ferroelectric o-phase (Pca21) Hf0.5Zr0.5O2 (111) layer between two grounded Ru (0001) contacts, 6 cation planes thick, ordered alloy, hcp Ru strained to fit the film, abrupt single-domain model, polarization counted from cubic fluorite, polarized from bottom to top, with one added O atom in the bottom electrode, one per 45 Å², neutral cell by PBEsol on r2SCAN+rVV10 geometries (remark: not checked against measurements) -> formation energy of the added O (relative to O2 at 0 K, uncorrected) 0.43 eV